r²SCAN+SOC predicts that Cu1 In4 Mg1 in I4/mcm has a density of states N(E) averaged over approximately EF ± 0.4 eV of 0.278 states/eV per atom.
DFT (PBEsol) predicts that Ge1 Ni1 W1 in Pnma has a theoretical Eg of 0.00 eV.
r²SCANh gives a substitutional In impurity at the vanadium site in α-TeVO4 (on 1 of 8 sublattice sites) a theoretical largest Eg near the Fermi energy of 2.097 eV, a theoretical energy gap between occupied and unoccupied states of 2.097 eV, a total magnetization of the cell of 6 Bohr magnetons and a maximum local spin moment of 0.818 Bohr magnetons.
DFT (PBEsol) predicts that a (010)-oriented Co1 Nb5 surface in Cmmm (slab thickness = 13.3 Å) has a density of states N(E) averaged over approximately EF ± 0.2 eV of 1.098 states/eV per atom.
r2SCAN meta-GGA predicts that a neutral vacant Co site (14-fold site) in Co6 Cu1 Ti5 in C2/m (periodic cell with 24 atoms) has an average outward relaxation of the first-neighbor shell around the defect of -0.009 angstrom and a maximum change in position of a host atom of 0.184 angstrom.
DFT (PBEsol) gives Cd2 Mg2 S3 Se1 in P4/mmm a cell volume per atom of 19.4 Å³/atom.
r2SCAN meta-GGA gives Ba1 Cu1 Ir4 Sb3 Sr1 in I2_12_12_1 a ρ of 11.03 g cm⁻³, an average distance from each atom to its closest neighbor of 2.766 angstrom, a unit-cell parameter a of 6.231 angstrom, a unit cell dimension b of 6.246 angstrom, a lattice parameter c of 22.02 angstrom and a mean bond length at the Sr site for 16-fold coordination of 3.446 angstrom.
WC gives the (010) surface of BaAgBiSe3 in P21/m (6.4 Å film) (remark: doubtful: it includes the strain energy of another functional's geometry) an E_surf of 0.64 J/m2.
TM gives a (0001)-oriented Al4 Co2 Ir1 surface in R-3m (slab thickness = 6.5 Å) a vacuum work function of 4.45 eV.
WC gives the (110) surface of RhNi4Cu4 in I4/mmm (10.7 Å film) a magnetic moment per atom of 0.21 Bohr magnetons per atom.
r²SCAN+D3(BJ)-ATM gives a (11-20)-oriented Cu1 Ga1 Zr1 surface in P-6m2 (slab thickness = 4.1 Å) a vacuum work function of 4.27 eV.
HSE06 hybrid DFT predicts that Cu1 Nb1 Ti1 in P4/nmm has a density of states N(E) averaged over approximately EF ± 0.4 eV of 0.706 states/eV per atom.